NbS2F2 (P-1), temperature: 300
functional: r²SCAN+rVV10
phonon thermal conductivity κph in the direction where it is highest, from the Boltzmann equation with r2SCAN at 300 K: 23.46 W/m-K
isotopically pure average lattice thermal conductivity at 300 K (r2SCAN, BTE): 13.53 W/m-K
Γ_4ph/Γ_total of heat-carrying phonons at 300 K (r2SCAN, BTE): 5 %
thermal-conductivity-weighted median phonon mean free path at 300 K from r2SCAN BTE calculations: 75.5 nm

ordered Mg0.8Hg0.2O (R-3m, no. 166), temperature: 300
functional: r²SCAN
phonon thermal conductivity κph in the direction where it is highest, from the Boltzmann equation with r2SCAN at 300 K: 20.75 W/m-K
isotopically pure average lattice thermal conductivity at 300 K (r2SCAN, BTE): 16.97 W/m-K
Γ_4ph/Γ_total of heat-carrying phonons at 300 K (r2SCAN, BTE): 9 %
thermal-conductivity-weighted median phonon mean free path at 300 K from r2SCAN BTE calculations: 22.3 nm

Na2CaC2O6 (R-3, no. 148), temperature: 300
functional: r²SCAN
phonon thermal conductivity κph in the direction where it is highest, from the Boltzmann equation with r2SCAN at 300 K: 1.78 W/m-K
r2SCAN BTE phonon thermal conductivity κph in the direction of poorest heat conduction at 300 K: 1.75 W/m-K
ratio of maximum to minimum directional lattice thermal conductivity at 300 K from the Boltzmann transport equation with the r2SCAN functional: 1.02
isotopically pure average lattice thermal conductivity at 300 K (r2SCAN, BTE): 1.78 W/m-K
mean phonon Γ/ω at 300 K (r2SCAN BTE): 7.6 %
thermal-conductivity-weighted median phonon mean free path at 300 K from r2SCAN BTE calculations: 6.1 nm

TiLi5N3 (Imm2, no. 44), temperature: 300
functional: r²SCAN
phonon thermal conductivity κph in the direction where it is highest, from the Boltzmann equation with r2SCAN at 300 K: 9.28 W/m-K
isotopically pure average lattice thermal conductivity at 300 K (r2SCAN, BTE): 8.39 W/m-K
Γ_4ph/Γ_total of heat-carrying phonons at 300 K (r2SCAN, BTE): 8 %
thermal-conductivity-weighted median phonon mean free path at 300 K from r2SCAN BTE calculations: 27.1 nm

USr2O5 (P21/c, no. 14), temperature: 300
functional: r²SCAN
phonon thermal conductivity κph in the direction where it is highest, from the Boltzmann equation with r2SCAN at 300 K: 2.07 W/m-K
isotopically pure average lattice thermal conductivity at 300 K (r2SCAN, BTE): 1.86 W/m-K
Γ_4ph/Γ_total of heat-carrying phonons at 300 K (r2SCAN, BTE): 16 %
thermal-conductivity-weighted median phonon mean free path at 300 K from r2SCAN BTE calculations: 21.4 nm

layered RhLiO2, temperature: 300
functional: r²SCAN
phonon thermal conductivity κph in the direction where it is highest, from the Boltzmann equation with r2SCAN at 300 K: 8.20 W/m-K
isotopically pure average lattice thermal conductivity at 300 K (r2SCAN, BTE): 6.44 W/m-K
Γ_4ph/Γ_total of heat-carrying phonons at 300 K (r2SCAN, BTE): 32 %
thermal-conductivity-weighted median phonon mean free path at 300 K from r2SCAN BTE calculations: 8.1 nm

LuLi3As2 (P-3m1, no. 164), temperature: 300
functional: r²SCAN
phonon thermal conductivity κph in the direction where it is highest, from the Boltzmann equation with r2SCAN at 300 K: 3.93 W/m-K
r2SCAN BTE phonon thermal conductivity κph in the direction of poorest heat conduction at 300 K: 3.76 W/m-K
ratio of maximum to minimum directional lattice thermal conductivity at 300 K from the Boltzmann transport equation with the r2SCAN functional: 1.05
isotopically pure average lattice thermal conductivity at 300 K (r2SCAN, BTE): 3.91 W/m-K
r2SCAN average phonon linewidth-to-frequency ratio at 300 K: 2.4 %
proportion of κL due to wave-like phonon tunnelling at 300 K (Boltzmann equation, r2SCAN): 4 %

spinel Rh2MgO4 (Fd-3m, no. 227), temperature: 300
functional: r²SCAN
phonon thermal conductivity κph in the direction where it is highest, from the Boltzmann equation with r2SCAN at 300 K: 55.21 W/m-K
isotopically pure average lattice thermal conductivity at 300 K (r2SCAN, BTE): 56.13 W/m-K
Γ_4ph/Γ_total of heat-carrying phonons at 300 K (r2SCAN, BTE): 3 %
thermal-conductivity-weighted median phonon mean free path at 300 K from r2SCAN BTE calculations: 206.6 nm
lattice thermal conductivity along the a axis at 300 K from the Boltzmann transport equation with r2SCAN: 55.21 W/m-K
r2SCAN lattice thermal conductivity κL in the b direction at 300 K from the phonon Boltzmann equation: 55.21 W/m-K

Li4TiGeO6 (Cm), temperature: 300
functional: r²SCAN
phonon thermal conductivity κph in the direction where it is highest, from the Boltzmann equation with r2SCAN at 300 K: 13.85 W/m-K
isotopically pure average lattice thermal conductivity at 300 K (r2SCAN, BTE): 11.40 W/m-K
Γ_4ph/Γ_total of heat-carrying phonons at 300 K (r2SCAN, BTE): 6 %
thermal-conductivity-weighted median phonon mean free path at 300 K from r2SCAN BTE calculations: 39.8 nm

ZnCN2 (R3m, no. 160), temperature: 300
functional: r²SCAN
phonon thermal conductivity κph in the direction where it is highest, from the Boltzmann equation with r2SCAN at 300 K: 14.32 W/m-K
κ_lat along the lowest-conductivity axis (T = 300 K, r²SCAN): 8.36 W/m-K
κph anisotropy (most conductive over least conductive direction) at T = 300 K in r2SCAN: 1.7
isotopically pure average lattice thermal conductivity at 300 K (r2SCAN, BTE): 10.59 W/m-K
mean phonon Γ/ω at 300 K (r2SCAN BTE): 1.8 %
thermal-conductivity-weighted median phonon mean free path at 300 K from r2SCAN BTE calculations: 46.3 nm

Li2ZnMo2N4 (R-3m), temperature: 300
functional: r²SCAN
phonon thermal conductivity κph in the direction where it is highest, from the Boltzmann equation with r2SCAN at 300 K: 21.42 W/m-K
isotopically pure average lattice thermal conductivity at 300 K (r2SCAN, BTE): 17.20 W/m-K
Γ_4ph/Γ_total of heat-carrying phonons at 300 K (r2SCAN, BTE): 15 %
thermal-conductivity-weighted median phonon mean free path at 300 K from r2SCAN BTE calculations: 17.2 nm
lattice thermal conductivity along the a axis at 300 K from the Boltzmann transport equation with r2SCAN: 21.42 W/m-K
r2SCAN lattice thermal conductivity κL in the b direction at 300 K from the phonon Boltzmann equation: 21.42 W/m-K

AlRhB2O6 (R-3, no. 148), temperature: 300, grain: 20
functional: r²SCAN
phonon thermal conductivity κph in the direction where it is highest, from the Boltzmann equation with r2SCAN at 300 K: 47.57 W/m-K
isotopically pure average lattice thermal conductivity at 300 K (r2SCAN, BTE): 43.82 W/m-K
Γ_4ph/Γ_total of heat-carrying phonons at 300 K (r2SCAN, BTE): 2 %
thermal-conductivity-weighted median phonon mean free path at 300 K from r2SCAN BTE calculations: 112.2 nm